{"compound": "Si vacancy with added 3 H near the interface of SiO2 on the polar faces of 4H-SiC", "system": "depth 0.7 Å in the 4H-SiC, SiO2 on Si-face (0001), interface 1", "method": "HISS", "remark": "one site in one model; the defect moves or rebonds away from this site; includes a wider rearrangement of the stack; not checked against measurements", "E_b relative to 3 free H atoms (positive if bound), at fixed charge q = +1 [eV]": 9.30, "E_b relative to 3 free H atoms (positive if bound), at fixed charge q = 0 [eV]": 12.00}
{"compound": "V_SiH_3 near the interface of amorphous SiO2 on amorphous InGaZnO4", "system": "1.8 Å deep in a-SiO2, measured from interface 1", "method": "HSE06", "remark": "one site in one model; includes a wider rearrangement of the stack; not checked against measurements", "E_b relative to 3 free H atoms (positive if bound), at fixed charge q = +2 [eV]": 12.20, "E_b relative to 3 free H atoms (positive if bound), at fixed charge q = +1 [eV]": 12.58, "E_b relative to 3 free H atoms (positive if bound), at fixed charge q = 0 [eV]": 12.84, "binding energy of 3 H relative to free atoms (positive = bound), with the Fermi level at the valence band maximum of amorphous InGaZnO4 [eV]": 13.46, "total binding energy with respect to 3 isolated H atoms (positive = stable), Fermi level at the middle of the a-InGaZnO4 band gap [eV]": 12.58}
{"compound": "Si vacancy decorated with 3 H atoms near the interface of Si3N4 on Si(001)", "system": "3.8 Å from interface 1 on the Si side", "method": "HSE06", "remark": "one site in one model; the defect moves or rebonds away from this site; includes a wider rearrangement of the stack; the carrier is trapped on other atoms nearby; not checked against measurements", "E_b relative to 3 free H atoms (positive if bound), at fixed charge q = 0 [eV]": 8.69, "E_b relative to 3 isolated H atoms (E_b > 0 if bound), E_F at midgap of Si [eV]": 8.69}